formula	symmetry	theory	remark	Pugh's ratio B/G	compressional wave velocity [km s⁻¹]	shear sound velocity [km s⁻¹]	Debye velocity [km s⁻¹]	Debye temperature [K]	minimum lattice thermal conductivity [W/m·K]	observed
Ca6Mg5Zn	Cmmm	DFT-r2SCAN	metallic, and in good metals electrons carry most of the heat	1.64	5.03	2.92	3.24	310	0.62	-
Cu2CdSiSe2S2	C2	DFT-r2SCAN	-	2.60	4.77	2.41	2.70	293	0.71	-
WC-type zirconium monotelluride	-	DFT-r2SCAN	metallic, and in good metals electrons carry most of the heat	1.70	4.88	2.80	3.11	320	0.70	-
La2ZnP	Cmcm	r2SCAN+rVV10	metallic, and in good metals electrons carry most of the heat	2.21	4.15	2.20	2.46	241	0.52	-
Ba2Pt6ZnSi	R-3m	DFT-r2SCAN	metallic, and in good metals electrons carry most of the heat	3.77	3.52	1.56	1.76	189	0.48	-
MgZr6In	Pm-3	DFT-r2SCAN	metallic, and in good metals electrons carry most of the heat	1.86	5.01	2.80	3.12	329	0.74	-
YBiO3	R3c	DFT-r2SCAN	-	1.80	3.41	1.93	2.15	254	0.64	-
calcium D-gluconate	C2	r2SCAN+rVV10	-	1.97	4.91	2.70	3.01	447	1.4	-
rock-salt TlBr	Fm-3m	r2SCAN+rVV10	-	3.35	2.17	1.00	1.13	102	0.21	TlBr (CsCl type, Pm-3m): longitudinal speed of sound 2.133 km/s (single crystal, 293 K, Hill average of single-crystal constants, ultrasonic pulse), transverse speed of sound 1.096 km/s (single crystal, 298 K, Hill average of single-crystal constants, ultrasonic pulse), Debye temperature 114.5 K (single crystal, 300 K, from elastic constants, Hill average of single-crystal constants, ultrasonic pulse)
Rb2Nb3Cl9	C2/m	r2SCAN+rVV10	-	3.31	2.55	1.18	1.33	134	0.31	-
Mg2CrGa3	Cmcm	DFT-r2SCAN	metallic, and in good metals electrons carry most of the heat	1.65	5.02	2.91	3.23	372	0.91	-
C4H7LiO2	P21/c	r2SCAN+rVV10	-	2.00	4.17	2.29	2.55	369	1.2	-
V5CrMn4	P4/mmm	DFT-r2SCAN	metallic, and in good metals electrons carry most of the heat	1.14	5.60	3.56	3.92	496	1.3	-
Tl3NbSe4	I-43m	r2SCAN+rVV10	-	3.43	2.27	1.04	1.17	112	0.25	-
LaMg2In2	I4/mmm	DFT-r2SCAN	metallic, and in good metals electrons carry most of the heat	1.48	4.34	2.59	2.86	285	0.59	-
perovskite CaTcO3	-	DFT-r2SCAN	-	2.08	7.65	4.14	4.62	608	1.7	-